We ran PW91 on orthorhombic intermetallic CoNiCu in Imm2, #44 and found that its near-Fermi-level density of states (DOS, window half-width ≈ 0.2 eV) is 1.170 states/eV per atom, its average band velocity magnitude at E$_{F}$ is 2.348 10⁵ m/s, its spin polarisation near the Fermi level is -73.11 % and its largest single-site spin moment (m$_{max}$) is 1.657 Bohr magnetons.

When the (010) surface of GeCSi6 in Cm (7.3 Å film) is calculated with PBEsol, the near-Fermi-level density of states (DOS, window half-width ≈ 0.2 eV) is 0.239 states/eV per atom.

We ran PBEsol on the (001) surface of MnFeO2 in I41/amd (4.5 Å film) and found that its near-Fermi-level density of states (DOS, window half-width ≈ 0.2 eV) is 0.493 states/eV per atom, its spin polarisation near the Fermi level is -65.06 % and its largest single-site spin moment (m$_{max}$) is 4.629 Bohr magnetons.

When orthorhombic nickel monogermanide in Pnma, #62 is calculated with PBE, the near-Fermi-level density of states (DOS, window half-width ≈ 0.2 eV) is 0.271 states/eV per atom.